Simulation summary

With r2SCAN, we obtain for a phosphorus atom occupying a nitrogen lattice site (P_N) in monoclinic Al7BN8 (Cm) (ordered alloy, substitution at a 2a site surrounded by 1 boron and 3 aluminum atoms, on average 1.83 Å away) (remark: this charge state isn't settled) a d_min(P–B), q = -2 of 1.94 angstrom and a phosphorus displacement from the lattice site in the -2 charge state of 0.04 angstrom.